crystal	space group	case	method	computed electronic band gap [eV]
In5AlN3P3	P3m1	+5.4% shear strain between [0001] and [1-100]	r2SCAN meta-GGA	0.00